Simulation summary

Calculations on (Mg, Sn)-codoped GaN in the rocksalt structure (25% and 25% of cation sites, respectively) (stress-free, Ga24Mg12Sn12N48 SQS supercell, one configuration) with r2SCAN+rVV10 yield an effective coordination number of Ga of 5.7, a mean bond length of Ga of 2.125 Å, an effective coordination number of Sn of 5.9, a mean bond length of Sn of 2.172 Å, an effective coordination number of Mg of 5.9 and a mean bond length of Mg of 2.221 Å.